Simulation summary

Q: What does r2SCAN+rVV10 give for 5-layer WS$_2$ with AbA CaC AcA CbC BcB stacking (atomic planes listed from the bottom, A/B/C for anions and a/b/c for cations) (remark: not checked against measurements)?
A: The conduction band minimum at 0.53 of the way along Γ–K relative to the top vacuum level is -4.120 eV, the projected weight of the lowest-energy conduction band state on layer 1 from the bottom is 8 %, the projected weight of the lowest-energy conduction band state on layer 2 from the bottom is 32 %, the projected weight of the lowest-energy conduction band state on layer 3 from the bottom is 38 %, the projected weight of the lowest-energy conduction band state on layer 4 from the bottom is 17 % and the projected weight of the lowest-energy conduction band state on layer 5 from the bottom is 6 %.